First-principles data

r2SCAN meta-GGA predicts that MoAl12 (space group Im-3) has an average frequency weighted by the Mo partial VDOS of 208 cm^-1 and an average frequency weighted by the Al partial VDOS of 240 cm^-1.
r2SCAN meta-GGA predicts that Mg2Sn3O8 (space group C2/m) has an average frequency weighted by the Mg partial VDOS of 292 cm^-1, an average frequency weighted by the Sn partial VDOS of 213 cm^-1 and an average frequency weighted by the O partial VDOS of 458 cm^-1.
r2SCAN meta-GGA gives CrVO4-type InPO4 (space group Cmcm) an average frequency weighted by the In partial VDOS of 166 cm^-1, an average frequency weighted by the P partial VDOS of 646 cm^-1 and an average frequency weighted by the O partial VDOS of 520 cm^-1.
r2SCAN meta-GGA gives SrPdP (space group P63/mmc) an average frequency weighted by the Sr partial VDOS of 111 cm^-1, an average frequency weighted by the Pd partial VDOS of 115 cm^-1 and an average frequency weighted by the P partial VDOS of 231 cm^-1.
r2SCAN meta-GGA predicts that Bi3NF6 (space group No. 57) has an average frequency weighted by the Bi partial VDOS of 106 cm^-1, an average frequency weighted by the N partial VDOS of 519 cm^-1 and an average frequency weighted by the F partial VDOS of 220 cm^-1.
r2SCAN meta-GGA gives SrY2S4 (space group No. 62) an average frequency weighted by the Sr partial VDOS of 105 cm^-1, an average frequency weighted by the Y partial VDOS of 148 cm^-1 and an average frequency weighted by the S partial VDOS of 222 cm^-1.
r2SCAN meta-GGA predicts that auricupride (Cu3Au) has an average frequency weighted by the Cu partial VDOS of 154 cm^-1 and an average frequency weighted by the Au partial VDOS of 107 cm^-1.
r2SCAN meta-GGA gives YInO3 (space group P63cm) an average frequency weighted by the Y partial VDOS of 185 cm^-1, an average frequency weighted by the In partial VDOS of 180 cm^-1 and an average frequency weighted by the O partial VDOS of 414 cm^-1.
r²SCAN+U gives Mn2CrO4 (space group No. 15) an average frequency weighted by the Mn partial VDOS of 242 cm^-1, an average frequency weighted by the Cr partial VDOS of 311 cm^-1 and an average frequency weighted by the O partial VDOS of 453 cm^-1.
r²SCAN+rVV10 predicts that SrSe2F10 (space group No. 15) has an average frequency weighted by the Sr partial VDOS of 112 cm^-1, an average frequency weighted by the Se partial VDOS of 264 cm^-1 and an average frequency weighted by the F partial VDOS of 303 cm^-1.
r2SCAN meta-GGA gives NbP (space group P-6m2) an average frequency weighted by the Nb partial VDOS of 214 cm^-1 and an average frequency weighted by the P partial VDOS of 329 cm^-1.
r²SCAN+rVV10 predicts that Zn4MnTe5 (space group I-4) has an average frequency weighted by the Zn partial VDOS of 138 cm^-1, an average frequency weighted by the Mn partial VDOS of 161 cm^-1 and an average frequency weighted by the Te partial VDOS of 114 cm^-1.
r2SCAN meta-GGA gives Na2YbGeO4 (space group No. 121) a phonon band center of 309 cm^-1, a Debye temperature from the mean phonon frequency of 592 K, a width of the largest phonon bandgap of 186 cm^-1, a ZPE of 57.4 meV atom⁻¹ and a mass-specific isochoric heat capacity at 298 K of 0.454 J/g·K.
r²SCAN+U gives rutile MoO2 a phonon band center of 371 cm^-1, a Debye temperature from the mean phonon frequency of 711 K, a width of the largest phonon bandgap of 0 cm^-1, a ZPE of 68.9 meV atom⁻¹ and a mass-specific isochoric heat capacity at 298 K of 0.443 J/g·K.
r²SCAN+rVV10 gives PtTe (space group No. 166) an average frequency weighted by the Pt partial VDOS of 116 cm^-1 and an average frequency weighted by the Te partial VDOS of 126 cm^-1.
r2SCAN meta-GGA predicts that Dy3Au3Sb4 (space group I-43d) has an average frequency weighted by the Dy partial VDOS of 89 cm^-1, an average frequency weighted by the Au partial VDOS of 89 cm^-1 and an average frequency weighted by the Sb partial VDOS of 122 cm^-1.
r²SCAN+U predicts that NdVO3 (space group No. 2) has an average frequency weighted by the Nd partial VDOS of 134 cm^-1, an average frequency weighted by the V partial VDOS of 310 cm^-1 and an average frequency weighted by the O partial VDOS of 416 cm^-1.
r2SCAN meta-GGA gives Gd2HfO5 (space group No. 63) an average frequency weighted by the Gd partial VDOS of 150 cm^-1, an average frequency weighted by the Hf partial VDOS of 159 cm^-1 and an average frequency weighted by the O partial VDOS of 408 cm^-1.
r2SCAN meta-GGA predicts that Gd4Hf3O12 (space group No. 2) has an average frequency weighted by the Gd partial VDOS of 144 cm^-1, an average frequency weighted by the Hf partial VDOS of 161 cm^-1 and an average frequency weighted by the O partial VDOS of 424 cm^-1.
r2SCAN meta-GGA gives GaTi4N3 (space group P63/mmc) an average frequency weighted by the Ga partial VDOS of 148 cm^-1, an average frequency weighted by the Ti partial VDOS of 286 cm^-1 and an average frequency weighted by the N partial VDOS of 553 cm^-1.
r2SCAN meta-GGA gives La2Te4O11 (space group No. 15) an average frequency weighted by the La partial VDOS of 134 cm^-1, an average frequency weighted by the Te partial VDOS of 180 cm^-1 and an average frequency weighted by the O partial VDOS of 393 cm^-1.
r2SCAN meta-GGA predicts that In5GaS8 (space group I-4) has an average frequency weighted by the In partial VDOS of 102 cm^-1, an average frequency weighted by the Ga partial VDOS of 162 cm^-1 and an average frequency weighted by the S partial VDOS of 205 cm^-1.
r2SCAN meta-GGA gives Sc3TlB (space group No. 221) an average frequency weighted by the Sc partial VDOS of 178 cm^-1, an average frequency weighted by the Tl partial VDOS of 63 cm^-1 and an average frequency weighted by the B partial VDOS of 472 cm^-1.
r2SCAN meta-GGA gives Mn3Ni20P6 (space group Fm-3m) an average frequency weighted by the Mn partial VDOS of 158 cm^-1, an average frequency weighted by the Ni partial VDOS of 192 cm^-1 and an average frequency weighted by the P partial VDOS of 376 cm^-1.